With r²SCAN, we obtain for CuIn2AsTe2 (I-4m2) a phonon mean free path at which the normalized cumulative κL reaches 0.5 (BTE with r2SCAN, T = 300 K) of 114.4 nm and a r2SCAN four-phonon scattering fraction for heat-carrying modes at 300 K of 16.4 %. Calculations on Cu2HgSnSeS3 (#8) with r²SCAN yield a phonon mean free path at which the normalized cumulative κL reaches 0.5 (BTE with r2SCAN, T = 300 K) of 81.9 nm and a four-phonon scattering fraction for heat-carrying modes at 300 K from the Boltzmann transport equation with r2SCAN of 26.2 %. With r2SCAN+rVV10, we obtain for Ga2BiSb (#122) a phonon mean free path at which the normalized cumulative κL reaches 0.5 (BTE with r2SCAN, T = 300 K) of 318.7 nm and a four-phonon scattering fraction for heat-carrying modes at 300 K from the Boltzmann transport equation with r2SCAN of 25.8 %. With r2SCAN+rVV10, we obtain for In2SnSe (#122) a phonon mean free path at which the normalized cumulative κL reaches 0.5 (BTE with r2SCAN, T = 300 K) of 97.3 nm and a four-phonon scattering fraction for heat-carrying modes at 300 K from the Boltzmann transport equation with r2SCAN of 19.9 %. Calculations on PdGa2 (#225) with r²SCAN yield a phonon mean free path at which the normalized cumulative κL reaches 0.5 (BTE with r2SCAN, T = 300 K) of 4.0 nm and a four-phonon scattering fraction for heat-carrying modes at 300 K from the Boltzmann transport equation with r2SCAN of 18.9 %. With r²SCAN, we obtain for Lu3Mg2CrS8 (#166) a phonon mean free path at which the normalized cumulative κL reaches 0.5 (BTE with r2SCAN, T = 300 K) of 163.0 nm, a four-phonon scattering fraction for heat-carrying modes at 300 K from the Boltzmann transport equation with r2SCAN of 6.3 % and a r2SCAN isotope effect P = (κ_pure − κ_nat)/κ_nat on the lattice thermal conductivity at 300 K of 0.45 %. Calculations on Bi2OSe2 (#129) with r2SCAN+rVV10 yield a phonon mean free path at which the normalized cumulative κL reaches 0.5 (BTE with r2SCAN, T = 300 K) of 5.3 nm, an isotopically pure average lattice thermal conductivity at 300 K (r2SCAN, BTE) of 1.85 W/m-K, a four-phonon scattering fraction for heat-carrying modes at 300 K from the Boltzmann transport equation with r2SCAN of 15.0 % and a LTC in the direction of easiest heat flow at 300 K from the phonon Boltzmann equation at the r2SCAN level of 2.56 W/m-K. Calculations on Bi3InSe6 (#160) with r2SCAN+rVV10 yield a phonon mean free path at which the normalized cumulative κL reaches 0.5 (BTE with r2SCAN, T = 300 K) of 15.1 nm, an isotopically pure average lattice thermal conductivity at 300 K (r2SCAN, BTE) of 1.01 W/m-K, a four-phonon scattering fraction for heat-carrying modes at 300 K from the Boltzmann transport equation with r2SCAN of 10.8 % and a LTC in the direction of easiest heat flow at 300 K from the phonon Boltzmann equation at the r2SCAN level of 1.30 W/m-K. With r2SCAN+rVV10, we obtain for Sb2TeS2 (#12) a phonon mean free path at which the normalized cumulative κL reaches 0.5 (BTE with r2SCAN, T = 300 K) of 8.4 nm, an isotopically pure average lattice thermal conductivity at 300 K (r2SCAN, BTE) of 1.06 W/m-K, a four-phonon scattering fraction for heat-carrying modes at 300 K from the Boltzmann transport equation with r2SCAN of 18.6 % and a LTC in the direction of easiest heat flow at 300 K from the phonon Boltzmann equation at the r2SCAN level of 2.05 W/m-K. Calculations on LaSnO (P4/nmm) with r2SCAN+rVV10 yield a phonon mean free path at which the normalized cumulative κL reaches 0.5 (BTE with r2SCAN, T = 300 K) of 5.7 nm and a four-phonon scattering fraction for heat-carrying modes at 300 K from the Boltzmann transport equation with r2SCAN of 10.3 %. Calculations on CdI2-type platinum(IV) selenide with r2SCAN+rVV10 yield a phonon mean free path at which the normalized cumulative κL reaches 0.5 (BTE with r2SCAN, T = 300 K) of 86.9 nm and a four-phonon scattering fraction for heat-carrying modes at 300 K from the Boltzmann transport equation with r2SCAN of 4.0 %. With r²SCAN, we obtain for LiY2TlO (#123) a phonon mean free path at which the normalized cumulative κL reaches 0.5 (BTE with r2SCAN, T = 300 K) of 17.1 nm and a four-phonon scattering fraction for heat-carrying modes at 300 K from the Boltzmann transport equation with r2SCAN of 11.0 %. With r2SCAN+rVV10, we obtain for YSb3Se6 (P21/m) a phonon mean free path at which the normalized cumulative κL reaches 0.5 (BTE with r2SCAN, T = 300 K) of 20.6 nm, an isotopically pure average lattice thermal conductivity at 300 K (r2SCAN, BTE) of 1.23 W/m-K, a four-phonon scattering fraction for heat-carrying modes at 300 K from the Boltzmann transport equation with r2SCAN of 7.7 % and a LTC in the direction of easiest heat flow at 300 K from the phonon Boltzmann equation at the r2SCAN level of 2.20 W/m-K. With r²SCAN, we obtain for MgRuO4 (P2/c) a phonon mean free path at which the normalized cumulative κL reaches 0.5 (BTE with r2SCAN, T = 300 K) of 24.0 nm, a four-phonon scattering fraction for heat-carrying modes at 300 K from the Boltzmann transport equation with r2SCAN of 5.1 % and a bulk-normalised phonon thermal conductivity κph/κph,bulk at grain size d = 50 nm and T = 300 K (r2SCAN) of 63 %. With r2SCAN+rVV10, we obtain for HgIn2GeAs4 (#121) a phonon mean free path at which the normalized cumulative κL reaches 0.5 (BTE with r2SCAN, T = 300 K) of 52.0 nm and a four-phonon scattering fraction for heat-carrying modes at 300 K from the Boltzmann transport equation with r2SCAN of 25.9 %. Calculations on Mg2VO3 (P-3m1) with r²SCAN yield a phonon mean free path at which the normalized cumulative κL reaches 0.5 (BTE with r2SCAN, T = 300 K) of 25.8 nm and a four-phonon scattering fraction for heat-carrying modes at 300 K from the Boltzmann transport equation with r2SCAN of 7.4 %. With r²SCAN, we obtain for M-gadolinium orthotantalate a phonon mean free path at which the normalized cumulative κL reaches 0.5 (BTE with r2SCAN, T = 300 K) of 25.3 nm and a four-phonon scattering fraction for heat-carrying modes at 300 K from the Boltzmann transport equation with r2SCAN of 5.4 %. Calculations on Tm6MnGe2S14 (#143) with r²SCAN yield a phonon mean free path at which the normalized cumulative κL reaches 0.5 (BTE with r2SCAN, T = 300 K) of 39.5 nm and a four-phonon scattering fraction for heat-carrying modes at 300 K from the Boltzmann transport equation with r2SCAN of 5.9 %. Calculations on Er5Rh2O12 (C2/m) with r²SCAN yield a phonon mean free path at which the normalized cumulative κL reaches 0.5 (BTE with r2SCAN, T = 300 K) of 61.8 nm and a four-phonon scattering fraction for heat-carrying modes at 300 K from the Boltzmann transport equation with r2SCAN of 3.8 %. With r²SCAN, we obtain for SnVO4 (#65) a phonon mean free path at which the normalized cumulative κL reaches 0.5 (BTE with r2SCAN, T = 300 K) of 23.0 nm and a four-phonon scattering fraction for heat-carrying modes at 300 K from the Boltzmann transport equation with r2SCAN of 7.8 %. With r²SCAN, we obtain for CuMn2(PO4)3 (#2) a phonon mean free path at which the normalized cumulative κL reaches 0.5 (BTE with r2SCAN, T = 300 K) of 1.3 nm and a four-phonon scattering fraction for heat-carrying modes at 300 K from the Boltzmann transport equation with r2SCAN of 17.6 %. With r²SCAN, we obtain for Ga7AlP8 (F-43m) a phonon mean free path at which the normalized cumulative κL reaches 0.5 (BTE with r2SCAN, T = 300 K) of 669.1 nm and a four-phonon scattering fraction for heat-carrying modes at 300 K from the Boltzmann transport equation with r2SCAN of 9.0 %. With r2SCAN+rVV10, we obtain for NdGaSb2 (#122) a phonon mean free path at which the normalized cumulative κL reaches 0.5 (BTE with r2SCAN, T = 300 K) of 21.9 nm, a four-phonon scattering fraction for heat-carrying modes at 300 K from the Boltzmann transport equation with r2SCAN of 9.0 % and an increase in lattice thermal conductivity on isotopic purification at 300 K (dispersion-corrected r2SCAN) of 1.16 %. Calculations on TlPm3Te2 (#15) with r2SCAN+rVV10 yield a phonon mean free path at which the normalized cumulative κL reaches 0.5 (BTE with r2SCAN, T = 300 K) of 48.8 nm, a four-phonon scattering fraction for heat-carrying modes at 300 K from the Boltzmann transport equation with r2SCAN of 11.9 % and an increase in lattice thermal conductivity on isotopic purification at 300 K (dispersion-corrected r2SCAN) of 1.2 %. With r2SCAN+rVV10, we obtain for BeCdSn2Sb4 (#121) a phonon mean free path at which the normalized cumulative κL reaches 0.5 (BTE with r2SCAN, T = 300 K) of 330.7 nm, a four-phonon scattering fraction for heat-carrying modes at 300 K from the Boltzmann transport equation with r2SCAN of 14.0 % and an increase in lattice thermal conductivity on isotopic purification at 300 K (dispersion-corrected r2SCAN) of 1.8 %. With r²SCAN, we obtain for zinc blende thallium phosphide a phonon mean free path at which the normalized cumulative κL reaches 0.5 (BTE with r2SCAN, T = 300 K) of 641.1 nm and a four-phonon scattering fraction for heat-carrying modes at 300 K from the Boltzmann transport equation with r2SCAN of 38.0 %. Calculations on NiNbO4 (#109) with r²SCAN yield a phonon mean free path at which the normalized cumulative κL reaches 0.5 (BTE with r2SCAN, T = 300 K) of 22.5 nm and a four-phonon scattering fraction for heat-carrying modes at 300 K from the Boltzmann transport equation with r2SCAN of 9.2 %. With r²SCAN, we obtain for Na3NiO3 (#2) a phonon mean free path at which the normalized cumulative κL reaches 0.5 (BTE with r2SCAN, T = 300 K) of 14.3 nm and a four-phonon scattering fraction for heat-carrying modes at 300 K from the Boltzmann transport equation with r2SCAN of 11.9 %. With r2SCAN+rVV10, we obtain for MgHfN2 (I41/amd) a phonon mean free path at which the normalized cumulative κL reaches 0.5 (BTE with r2SCAN, T = 300 K) of 275.5 nm, an isotopically pure average lattice thermal conductivity at 300 K (r2SCAN, BTE) of 17.38 W/m-K and a four-phonon scattering fraction for heat-carrying modes at 300 K from the Boltzmann transport equation with r2SCAN of 10.0 %. Calculations on HoFeO3 (holmium ferrite) (#62) with r²SCAN yield a phonon mean free path at which the normalized cumulative κL reaches 0.5 (BTE with r2SCAN, T = 300 K) of 40.3 nm and a four-phonon scattering fraction for heat-carrying modes at 300 K from the Boltzmann transport equation with r2SCAN of 11.1 %. Calculations on Al2SnO5 (#2) with r²SCAN yield a phonon mean free path at which the normalized cumulative κL reaches 0.5 (BTE with r2SCAN, T = 300 K) of 97.6 nm, an isotopically pure average lattice thermal conductivity at 300 K (r2SCAN, BTE) of 10.30 W/m-K and a four-phonon scattering fraction for heat-carrying modes at 300 K from the Boltzmann transport equation with r2SCAN of 2.4 %. With r²SCAN, we obtain for Co4MnS8 (#12) a phonon mean free path at which the normalized cumulative κL reaches 0.5 (BTE with r2SCAN, T = 300 K) of 35.7 nm and a four-phonon scattering fraction for heat-carrying modes at 300 K from the Boltzmann transport equation with r2SCAN of 4.1 %.